Task: estimate the r²SCAN + harmonic transition-state theory result for C migration by the interstitial mechanism in V2N in P-31m (on the way C takes a site of N and pushes that atom out, in the fastest direction, along [001]) (remark: not checked against measurements; the lowest interstitial has a host atom off its site, which may take a high barrier to reach; in the undisturbed crystal it would dissolve less, bind to vacancies more strongly and perhaps move faster; one saddle of the network is mostly a move of host atoms, with an assumed prefactor).
Answer: log₁₀ D (D in m²/s) at 100 °C -41.3, log₁₀ D (D in m²/s) at 400 °C -25.8, log₁₀ D (D in m²/s) at 800 °C -18.7, diffusion E_a (local Arrhenius slope, 400 °C) 2.56 eV and log₁₀ of the diffusivity prefactor in m²/s at 400 °C -6.7

Q: What does PBEsol on HSE06 geometries give for a Si(B)-Be(B) pair in hexagonal boron nitride (at the measured lattice, charge +1, spin 1/2, about C1 symmetry, nucleus: B with 3 N at 1.43 to 1.45 Å, 1.45 Å from the atom with the most spin)?
A: The isotropic component of the boron-11 hyperfine interaction is -9.60 MHz, the dipolar hyperfine coupling T of ¹¹B (A∥ = a_iso + 2T) is 1.61 MHz, the ¹¹B nuclear quadrupole coupling eQV_zz/h is 3.48 MHz and the site spin magnetisation (Voronoi-cell integration) is -0.003 electrons.

Q: What does PBEsol give for the band of the Si-O stretch of OH bonded to Si (mixed with the motion of the slab's own bonds; the lower in wavenumber of 2 such; 4 modes per cell) at the reacting site before the step O-H* + Si(nPr)(OMe)3 → O-Si(OMe)3* + C3H8 on amorphous SiO2 with 4.1 OH per nm² (1.5 nm² cell) (remark: not checked against measurements; one small patch, and a learned potential made the glass; rough, from few k-points)?
A: The IR intensity per cell summed over both in-plane directions is 580 km/mol.

Task: estimate the PBEsol result for the band of the O-H stretch of hydrogen-bonded OH bonded to Ga and In (the lower in wavenumber of 2 such; one mode per cell) at the reacting site before the step O-H* + O-SiH2(NEt2)* → (O)2SiH2* + HNEt2 (earlier: SiH2(NEt2)2 binds at O-H and loses NEt2 as HNEt2) on amorphous InGaZnO4 with 6.9 OH per nm² (1.2 nm² cell) (remark: such values missed their lab check in r2SCAN+rVV10; one small patch, and a learned potential made the glass).
Answer: vibrational frequency in the harmonic approximation 2989 cm-1

Task: estimate the B3LYP-D4/C-PCM result for the first saddle point on the reaction path for Si–O bond rupture by H3PO4 in water-solvated Si(OH)2F-OSi(OH)3 (cluster model for SiO2) (6 further explicit waters, etchant at 1 mol/L, associative path; at this point: Si-O forms).
Answer: Si–O(leaving group) distance 1.611 Å, magnitude of the imaginary frequency ν‡ 154 cm-1, incipient Si–O bond length 2.290 Å and angle θ between the incipient bond and the bond to the leaving group (LG) 84 deg

Q: What does r2SCAN give for Sc on Hf's site next to interstitial H in HfZrO4 in Pc (net spin 1 μB at charge +1 and 0 μB at charge 0, in a metastable form at charge +1) (remark: one charge would lose its carrier to a band; such values missed their lab check)?
A: The effective harmonic phonon energy of the q = +1 potential energy curve in the +1/0 configuration coordinate diagram is 25 meV, the relaxation energy in charge state 0, from the equilibrium geometry of charge state +1 is 0.95 eV, the Huang–Rhys factor in charge state 0, starting from the geometry of charge state +1 is 22, the effective harmonic phonon energy of the q = 0 potential energy curve in the +1/0 configuration coordinate diagram is 35 meV and the free-to-bound emission linewidth at 0 K (electron capture in charge state +1) is 0.54 eV.

Task: estimate the r²SCAN+rVV10//rev-vdW-DF2 result for the elementary step cyclo[C(CH2CH3)CH2CH2CH2CH]* → cyclo[C(CH2CH3)CH2CH2CHCH]* + H* on the Co/Si-terminated CoSi2(110) surface (remark: not checked against measurements).
Answer: energy change of the surface reaction, each species adsorbed on its own 0.28 eV

Q: What does r2SCAN give for HfO2:Sc (Pca2₁, 6.25% cation-site substitution, 1.56% of O sites vacant for charge balance) ((001) thin film, +2% epitaxial strain, one Hf30Sc2O63 SQS supercell, lowest unconstrained path found for ferroelectric switching of 32 f.u.) (remark: not checked against measurements; the path passes a structure below both polar states)?
A: The barrier height for polarization switching is 8.9 meV per formula unit.

Q: What does r²SCAN on r²SCAN+rVV10 geometries give for a surface Ga atom (bonded to 3 N, and to O of the adsorbate; level with the adsorbate-free surface's top heavy atom; one of 2 alike) beside reacted HCOOH (split into CHO2 (on Ga) and H (on N)) on clean GaN(10-10) (1.01 nm⁻² coverage) (remark: other products may be lower)?
A: The ground-state partial charge on Ga from Bader analysis is 1.67 e, the final-state partial charge on Ga from Bader analysis, including the charge of the core hole is 2.00 e and the highest minus lowest initial-state Ga 2p3/2 core-level shift (CLS) among like atoms is 0.08 eV.

Q: What does r²SCAN+rVV10 give for Sn at the coincidence interface of Mo(110) with two sheets of graphene (substituting on the most compressed Mo site, one solute atom per 1.12 nm², matched at 16:22 surface cells, rotated by 6.2°, graphene strained by -0.1% and -2.6%) (remark: not checked against measurements; an idealized interface, with no sites tried inside the graphene)?
A: The E_seg relative to a substitutional site in bulk Mo (negative if bound) is 0.21 eV.

Q: What does LAK on r²SCAN geometries give for an O atom (bonded to 1 In, 1 Ga and 1 Zn; 4.00 Å from the defect) at an O vacancy with one H 2.6 Å away (charge -1; as H on metal; the missing O was bonded to 2 In and 2 Zn; the metals nearest to the vacant site are Zn at 1.6 Å, In at 1.9 Å, In at 2.1 Å, Zn at 2.5 Å and Zn at 3.5 Å) in amorphous mixed oxide of indium, gallium and zinc in the atomic proportions 2:1:1 (remark: such values missed their lab check; a learned potential made the glass; metals trap two of the electrons, and in HSE06 such forms are almost never as stable as charge +1)?
A: The ¹⁷O quadrupole coupling C_Q (eQV_zz/h) is 4.01 MHz.

Q: What does HSE06 on r²SCAN geometries give for amorphous silicon oxycarbide with 9% C and without H, containing one interstitial Sn atom (total cell charge 0, mean over cells of the lowest-energy site) (remark: not checked against measurements; the glass is a bond-switching model)?
A: The solution energy relative to a free Sn atom is -1.85 eV.